Calculated properties

Q: What does HSE06 hybrid DFT give for Zn2MoO4 [C2/c]?
A: The crystallographic density D_x is 5.094 g/cm3, the mean nearest-neighbour (NN) spacing is 1.853 Å, the a is 7.937 Å, the b-axis lattice constant is 11.03 Å, the c is 4.785 Å and the conventional unit-cell parameter β is 115.2 degrees.

Task: estimate the PBEsol+DMFT result for KRhS2 [R3m].
Answer: largest lasting magnetic moment of any d shell in the paramagnetic regime 0.023 Bohr magnetons and largest instantaneous d-electron local moment 1.162 Bohr magnetons

Task: estimate the OFR2 result for Fe3CoN4 [P-43m] (+1.5% biaxial strain in the (001) plane, other dimensions held).
Answer: DOS within ~0.2 eV of E_F 0.502 states/eV per atom, strain energy per atom 7.544 meV/atom and average in-plane normal stress (+ tensile, − compressive) 8.769 GPa

Task: estimate the HSE06 hybrid DFT result for In5AlN6 [Pm].
Answer: calculated direct band gap 0.997 eV

Q: What does PET-OMat-S (machine-learned potential) give for Ni2SnCuIn2 [P-6m2]?
A: The frequency of the lowest Γ-point optical mode (negative values denote imaginary frequencies) is -72.85 cm^-1.

Q: What does vdW-DF-cx give for AgNi8CuSn2 [P3m1] (remark: doubtful: it includes the strain energy of another functional's geometry)?
A: The formation energy is 0.05 eV atom⁻¹.

Task: estimate the r2SCAN meta-GGA result for WTi2S2Te4 [P3m1] (with the lattice vectors of WMo2S2Te4).
Answer: DOS within ~0.2 eV of E_F 0.642 states/eV per atom

Q: What does EAM (force field) give for TiCoCu [I4mm] (remark: doubtful: it relaxed to a cell whose proportions differ from the given one's by over 8%; without LO-TO splitting)?
A: The highest Γ-point phonon frequency is 277 cm^-1.

Q: What does rVV10 give for C16H4Br4N4 [P-1] (+2.4% biaxial strain parallel to (100)) (remark: doubtful)?
A: The conduction-band effective mass is 2.86 mₑ.

Q: What does M08-HX give for Sc2Se2Te [R3m]?
A: The calculated direct band gap is 4.152 eV.

Q: What does HSE06 hybrid DFT give for ScRuAl5 [P4/mmm]?
A: The C33 is 189.6 GPa, the C44 is 85.90 GPa, the VRH Poisson's ratio is 0.228, the longitudinal wave velocity of the polycrystalline aggregate is 7.202 km/s, the shear sound speed (polycrystalline) is 4.274 km/s and the Θ_D (elastic) is 548.8 K.

Q: What does SevenNet-0 (machine-learned potential) give for InSnO3 [P-31m]?
A: The formation energy is -1.41 eV atom⁻¹.

Task: estimate the r2SCAN meta-GGA result for Ga3AlPAs3 [P3m1] (+2% biaxial strain parallel to (10-10)).
Answer: calculated direct band gap 1.078 eV

Task: estimate the DFT-LDA result for Si2HCl5 [P21/c].
Answer: harmonic average of the effective mass of holes over crystal directions 3.266 mₑ

Q: What does r2SCAN meta-GGA give for SrNi3O4 [Cmmm]?
A: The formation energy is -1.45 eV atom⁻¹.

Task: estimate the DFT (PBEsol) result for Fe5Co5PtNi [Imm2].
Answer: a 3.909 Å, b-axis lattice constant 3.913 Å, c 17.75 Å, crystallographic density D_x 10.12 g/cm3, mean nearest-neighbour (NN) spacing 2.414 Å and shortest Pt nearest-neighbour distance 2.549 Å